Calculated properties

Compound & Space group & Functional & Result \\
\hline
rhombohedral O25P6Sn5 & R-3, no. 148 & r²SCAN & m* of holes parallel to the (001) plane 9.6 m_0; effective mass of holes in the c direction 7.2 m_0 \\
Sr2Si2Se5 & P21/c & r2SCAN+rVV10 & hole mass 4° off [10−1] 0.67 m_0; hole mass 22° off [101] 1.7 m_0; hole eff. mass (b direction) 9.4 m_0 \\
monoclinic C13H20O5 & P2_1, no. 4 & r2SCAN+rVV10 & hole effective mass at 5 degrees from the crystallographic a direction 13 m_0; hole eff. mass (b direction) 33 m_0 \\
monoclinic B2Br4Cl2 & Pm, no. 6 & r2SCAN+rVV10 & hole effective mass along the a axis 1.5 m_0; effective mass of holes along c* 1.8 m_0 \\
monoclinic BiCm3O3 & C2/m, no. 12 & r²SCAN & hole eff. mass (b direction) 0.11 m_0; hole mass 5° off [101] 5.7 m_0; hole mass 3° off [10−1] 9.4 m_0 \\
orthorhombic C4H12Si & Pnma, no. 62 & r2SCAN+rVV10 & hole effective mass along the a axis 2.9 m_0; effective mass of holes in the c direction 10 m_0; hole eff. mass (b direction) 11 m_0 \\
MnTi(PO4)2 & R3 & r2SCAN+U & m* of holes parallel to the (001) plane 43 m_0 \\
Ca3Sn2 & P43212 & r²SCAN & m* of holes parallel to the (001) plane 0.79 m_0; effective mass of holes in the c direction 0.82 m_0 \\
orthorhombic MgMn2Se3 & Immm, no. 71 & r²SCAN & hole eff. mass (b direction) 0.31 m_0; hole effective mass along the a axis 0.90 m_0; effective mass of holes in the c direction 1.2 m_0 \\
Rb2KNaCl4 & Imma & r2SCAN+rVV10 & effective mass of holes in the c direction 3.8 m_0; hole eff. mass (b direction) 4.0 m_0; hole effective mass along the a axis 4.2 m_0 \\
orthorhombic CLu2O5 & Fmm2, no. 42 & r²SCAN & effective mass of holes in the c direction 0.64 m_0; hole effective mass along the a axis 5.5 m_0 \\
monoclinic AcCeNa2S4 & P2/m, no. 10 & r2SCAN+rVV10 & hole eff. mass (b direction) 23 m_0 \\
triclinic C22H16CuN10O6 & P-1, no. 2 & r2SCAN+rVV10 & hole mass 5° off [1−10] 25 m_0 \\
triclinic C19H18OS & P-1, no. 2 & r2SCAN+rVV10 & [110] hole mass 1.7 m_0; hole effective mass at 33 degrees from the crystallographic a direction 7.5 m_0; valence-band hole effective mass at an angle of 18° to the reciprocal axis c* 21 m_0 \\
C5H5Br3GaN & P21/c & r2SCAN+rVV10 & hole effective mass at 12 degrees from the crystallographic a direction 4.4 m_0; valence-band hole effective mass at an angle of 12° to the reciprocal axis c* 14 m_0; hole eff. mass (b direction) 48 m_0 \\
Ta2MoO6 & P-31m & r2SCAN+U & m* of holes parallel to the (001) plane 1.2 m_0; effective mass of holes in the c direction 1.3 m_0 \\